r²SCAN predicts that L12 FePd3 (Pm-3m) has a DOS within ~0.2 eV of E<sub>F</sub> of 0.545 states/eV per atom, a spin polarization ratio near the Fermi energy of -49.16 % and a maximum atom-resolved spin moment of 3.579 Bohr magnetons. In experiments on it, the ordered moment is 2.73 μB (Cu3Au type, for Fe, 300 K, neutron diffraction and magnetization).